First-principles data

FeGa (Pm-3m, #221) by r²SCAN -> lattice constant a 2.939 Å, density 8.210 g/cm³, mean distance to the nearest neighbour 2.546 Å